Calculated properties

K2Al2SeSTe2 (C2) was studied in DFT (PBEsol), where its bulk elastic modulus equals 24 GPa.
Within DFT (PBEsol), ZrAuGa (P6_3mc) is found to have a bulk elastic modulus of 137 GPa.